DFT results

[DFT (r2SCAN)] single H atom trapped in an O vacancy in low-density amorphous InGaZnO₄ (4.75 g cm⁻³), q = 0, d(H–Ga) = 1.56 Å, d_min(H···O) = 2.77 Å (remark: a learned potential made the glass): H Bader charge = -0.40 e
[DFT (r2SCAN)] H_i in a-In-Ga-Zn-O (In:Ga:Zn = 3:1:1), q = 0, d(H–In) = 1.91 Å, d(H–Ga) = 1.95 Å, d_min(H···O) = 1.99 Å (remark: a learned potential made the glass): H Bader charge = -0.20 e
[DFT (r2SCAN)] H_i in a-In-Ga-Zn-O (In:Ga:Zn = 2:3:1), charge 0, H coordinated by 2 Zn (1.85 Å, 1.86 Å), nearest-neighbour O of H at 2.57 Å (remark: a learned potential made the glass): H Bader charge = -0.22 e
[DFT (r2SCAN)] dinickel silicide (Ni₂Si) (Pnma), migration of the hydrogen interstitial, top of the minimum-energy path for diffusion along [010], 2 Ni and 1 Si in the coordination shell of H: H Bader charge = -0.28 e, volume of the H atom's Bader basin = 3.0 Å³
[DFT (r2SCAN)] H_i in amorphous Ga₂O₃, q = 0, d(H–Ga) = 1.75 Å, d_min(H···O) = 2.03 Å (remark: a learned potential made the glass): H Bader charge = -0.13 e
[DFT (r2SCAN)] aluminum nitride (AlN) (P6₃mc), H_i at the (10-10) IDB*, defect charge of +1: Q_Bader(H), lowest-energy fault site = 0.28 e, nearest-neighbor distance of H at the most stable fault site = 1.021 angstrom, Q_Bader(H), far from the fault = 0.24 e, H nearest-neighbour distance far from the fault plane = 1.01 angstrom
[DFT (r2SCAN)] hafnium (Hf) (P6₃/mmc), Hᵢ center, H at its preferred site, with 4 Hf in its coordination shell: H Bader charge = -0.91 e, volume of the H atom's Bader basin = 6.2 Å³
[DFT (r2SCAN)] an O vacancy holding one H in amorphous In-Ga-Zn oxide (In:Ga:Zn = 1:1:2), charge 0, with H bonded to Ga at 1.55 Å, Zn at 2.01 Å, and 2.41 Å from the nearest O (remark: a learned potential made the glass): H Bader charge = -0.37 e
[DFT (r2SCAN)] tungsten (W) (Im-3m), bound vacancy–hydrogen pair, H in 5-fold W coordination: H Bader charge = -0.39 e, volume of the H atom's Bader basin = 4.9 Å³
[DFT (r2SCAN)] H_i in a-In-Sn-Zn-O (In:Sn:Zn = 3:1:2), q = 0, d(H–Zn) = 1.65 Å, d_min(H···O) = 2.36 Å (remark: a learned potential made the glass): H Bader charge = -0.22 e
[DFT (r2SCAN)] H at an O vacancy site in amorphous Ga Zn oxide with Ga and Zn in the atomic ratio 2:1, charge 0, H coordinated by 2 Ga (1.71 Å, 1.72 Å), nearest-neighbour O of H at 2.50 Å (remark: a learned potential made the glass): H Bader charge = -0.45 e
[DFT (r2SCAN)] RhSi (Pnma), interstitial H, most stable site, H next to 3 Rh and 3 Si: H Bader charge = -0.08 e, volume of the H atom's Bader basin = 2.8 Å³
[DFT (r2SCAN)] aluminum (Al) (Fm-3m), decohesion at a (111) layer of interstitial hydrogen atoms, H in the uncleaved crystal, H areal density 29.04 nm⁻², i.e. 2 per 2D primitive cell, uncharged cell, interlayer spacing 2.30 Å at the cut (remark: the guests by themselves already part the crystal): net Bader charge of hydrogen, the lower of its 2 different values = -1.03 e, net Bader charge of hydrogen, the higher of its 2 different values = -0.70 e, shorter of the 2 distinct H–Al nearest-neighbour distances = 1.719 angstrom, shortest H-Al interatomic distance, higher of 2 distinct values = 1.758 angstrom, sheet-normal dilatation = 1.41 angstrom
[DFT (r2SCAN)] H_O (one H on an O site) in amorphous In-Ga-Zn oxide with In:Ga:Zn = 1:4:1, charge 0, H coordinated by 2 Ga (1.66 Å, 1.84 Å), nearest-neighbour O of H at 2.69 Å (remark: a learned potential made the glass): H Bader charge = -0.46 e
[DFT (r2SCAN)] zinc oxide (ZnO) (P6₃mc), H_i at the (10-10) IDB*, defect charge of +1: Q_Bader(H), lowest-energy fault site = 0.55 e, nearest-neighbor distance of H at the most stable fault site = 0.969 angstrom, Q_Bader(H), far from the fault = 0.53 e, H nearest-neighbour distance far from the fault plane = 0.965 angstrom
[DFT (r2SCAN)] an O vacancy holding one H in amorphous Ga-Zn oxide (Ga:Zn = 5:1), charge 0, with H bonded to Ga at 1.59 Å, Ga at 1.90 Å, and 2.58 Å from the nearest O (remark: a learned potential made the glass): H Bader charge = -0.45 e
[DFT (r2SCAN)] ruthenium (Ru) (P6₃/mmc), decohesion at a (0001) layer of interstitial hydrogen atoms, 31.58 H nm⁻² = 2 H per 2D primitive cell, cell charge q = 0, layer spacing d = 2.13 Å at the cut, H-bearing surface relaxed after cleavage: H Bader charge = -0.24 e, d_min(H-Ru) = 1.875 angstrom, H height above the topmost host atom = 1.04 angstrom
[DFT (r2SCAN)] an O vacancy holding one H in amorphous In-Ga oxide (In:Ga = 1:2), charge 0, with H bonded to Ga at 1.58 Å, Ga at 1.89 Å, In at 2.42 Å, and 2.51 Å from the nearest O (remark: a learned potential made the glass): H Bader charge = -0.44 e
[DFT (r2SCAN)] excess hydrogen atom in a-Cu₅₀Zr₅₀, in one cell, at the highest saddle of the easiest endless path, with nearby atoms Cu 1.72, Zr 2.03, Zr 2.05, Zr 2.53 Å away (remark: a learned potential made the glass): net Bader charge of the hydrogen atom = -0.59 e, estimated partial volume per H atom = 2.3 Å³, change in the cell's magnetic moment on adding H = -0.15 μB, maximum host-atom displacement (Zr atom) = 0.17 angstrom
[DFT (r2SCAN)] interstitial hydrogen in amorphous indium zinc oxide (In:Zn = 1:5), charge 0, H coordinated by 2 Zn (1.67 Å, 1.68 Å), nearest-neighbour O of H at 2.27 Å (remark: a learned potential made the glass): H Bader charge = -0.34 e
[DFT (r2SCAN)] Zr (P63/mmc), H trapped at a vacancy, H next to 3 Zr: H Bader charge = -0.74 e, volume of the H atom's Bader basin = 8.7 Å³
[DFT (r2SCAN)] H at an O vacancy site in amorphous Ga Zn oxide with Ga and Zn in the atomic ratio 1:1, charge 0, H coordinated by 2 Ga (1.66 Å, 1.83 Å), nearest-neighbour O of H at 2.61 Å (remark: a learned potential made the glass): H Bader charge = -0.44 e
[DFT (r2SCAN)] an O vacancy holding one H in amorphous In-Ga-Zn oxide (In:Ga:Zn = 2:1:2), charge 0, with H bonded to In at 1.79 Å, In at 1.98 Å, and 2.47 Å from the nearest O (remark: a learned potential made the glass): H Bader charge = -0.41 e
[DFT (r2SCAN)] silicon carbide (SiC) (P6₃mc), decohesion at a (0001) layer of interstitial hydrogen atoms, 4H polytype, 24.4 H per nm² or 2 per primitive cell of the plane, neutral cell, cut between atomic planes 1.89 Å apart, with Si outermost on one side and C on the other, with H on the relaxed surface after cleaving, on the side cut with Si outermost: H Bader charge = -0.66 e, d_min(H-Si) = 1.49 angstrom, H height above the topmost host atom = 1.49 angstrom